Calculated properties

| formula | space group | case | functional | remark | result |
|---|---|---|---|---|---|
| tetragonal Ta₂Ca₃O₈ | I4₁/a | interstitial Ga atom | the study of a defect (r²SCAN, against HSE06's band edges) | - | mid-gap defect formation energy in the most favourable chemical-potential limit 1.35 eV; energy to form the interstitial from its elemental reservoir at a mid-gap Fermi level 1.35 eV |
| Hg3BeTe4 | P-43m | - | r²SCANh | - | magnetic moment 0.00 μ_B/atom |
| orthorhombic SnZnN₂ | Pna2₁ | vanadium replacing Sn | a hydrogen-like model (on r²SCAN's band mass) | a hydrogen-like estimate | donor ionisation energy (E_C − E_D) 0.01 eV; ionisation energy of the defect's deepest level with respect to the closer band edge 0.01 eV |
| monoclinic GaY₆Te₂S₃ | C2/m | (131) facet | r²SCAN+rVV10 | - | surface energy σ 0.77 J/m2 |
| monoclinic IrMgO₄ | P2/c | - | GGA-PBEsol | - | bulk modulus B 143 GPa |
| triclinic Ga₇MgLa₈O₂₄ | P1̄ | - | HSE | - | maximum magnetic moment on an individual atom 0.11 μ_B; saturation magnetisation μ_0M_s 0.02 T |
| rhombohedral Zr₈C₅ | R3̄m | - | r²SCAN | - | average volume per atom 16.1 Å³ per atom |
| hexagonal InY₂Se | P6₃/mmc | (101̄0) facet | r²SCAN | on (10−10), with the saddle 0.16 eV below the gas | r2SCAN E_act for surface dissociation of NH₃ (gas-phase initial state) 0.00 eV |